Simulation summary

Q: What does LAK give for CuIrSc2 in Fm-3m, No. 225?
A: The density of states N(E) averaged over approximately E_F ± 0.2 eV is 0.515 states/eV per atom and the average Fermi velocity is 5.203 10⁵ m/s.

Q: What does HSE03+SOC give for Hf4C3N in Cmmm, No. 65?
A: The density of states N(E) averaged over approximately E_F ± 0.2 eV is 0.136 states/eV per atom.

Task: estimate the rMS-RPBEl result for NbCo4Ag in F-43m.
Answer: density of states N(E) averaged over approximately E_F ± 0.2 eV 1.095 states/eV per atom, spin polarisation in the vicinity of the Fermi level -50.40 % and maximum site-projected spin moment 1.423 μ_B

Task: estimate the HSE result for Ta2Se in P4/nmm.
Answer: density of states N(E) averaged over approximately E_F ± 0.2 eV 0.596 states/eV per atom

Task: estimate the GGA-PBEsol result for Ba2Al7Sn in P-4m2.
Answer: density of states N(E) averaged over approximately E_F ± 0.2 eV 0.264 states/eV per atom, G_H 37.15 GPa, polycrystalline Young's modulus (Hill) 90.49 GPa, c11 84.08 GPa, c12 35.38 GPa and c13 34.22 GPa

Task: estimate the AM05 result for Sc6Mg2CO in Fm-3m, No. 225.
Answer: density of states N(E) averaged over approximately E_F ± 0.2 eV 1.112 states/eV per atom

Task: estimate the r²SCAN result for AgO2 in Immm, No. 71.
Answer: density of states N(E) averaged over approximately E_F ± 0.2 eV 0.991 states/eV per atom, Drude plasma energy ħω_p averaged over directions 3.093 eV and product of resistivity and electron mean free path, averaged over directions 11.65 10⁻¹⁶ Ω m²

Q: What does vdW-DF3-opt1 give for Al2Ta3Si4 in C2, No. 5 (using the Mo3Al2Si4 cell parameters)?
A: The density of states N(E) averaged over approximately E_F ± 0.2 eV is 0.174 states/eV per atom.

Task: estimate the r²SCAN result for VCo in Pm-3m, No. 221.
Answer: density of states N(E) averaged over approximately E_F ± 0.2 eV 0.503 states/eV per atom, average Fermi velocity 3.117 10⁵ m/s, spin polarisation in the vicinity of the Fermi level 68.29 % and maximum site-projected spin moment 1.551 μ_B

Task: estimate the N12 result for TaSi2C3 in P3m1, No. 156 (ε_[0001] = +1%, uniaxial).
Answer: density of states N(E) averaged over approximately E_F ± 0.2 eV 0.422 states/eV per atom, elastic strain energy 1.411 meV atom⁻¹ and uniaxial normal stress (compression negative) 4.016 GPa

Q: What does r2SCAN+rVV10 give for W3S2Se4 in P3m1, No. 156 (using the Pt3S2Se4 cell parameters)?
A: The density of states N(E) averaged over approximately E_F ± 0.2 eV is 0.536 states/eV per atom.

Task: estimate the GGA-PBEsol result for Al5Ba in P6/mmm, No. 191 (using the BaGa5 cell parameters).
Answer: density of states N(E) averaged over approximately E_F ± 0.2 eV 0.447 states/eV per atom, Drude plasma energy ħω_p averaged over directions 5.856 eV, ab-plane unscreened plasma frequency 6.737 eV, Drude plasma energy ħω_p along the c axis 3.476 eV, product of resistivity and electron mean free path, averaged over directions 12.38 10⁻¹⁶ Ω m² and in-plane ρλ product 9.838 10⁻¹⁶ Ω m²